According to DFT-r2SCAN, a neutral Cu-on-Nb antisite in NbRuCuAl (Pmmm) (32-atom cell) has a density of states within about 0.4 eV of the Fermi energy of 0.469 states/eV per atom.
At the DFT-PBEsol level, the (110) surface of zinc-blende InP (F-43m) (4.2 Å film) shows a conduction band minimum below the vacuum level of 3.70 eV. When it is measured, the electron affinity is 4.38 eV (single crystal, (110) face, photoelectric threshold minus gap).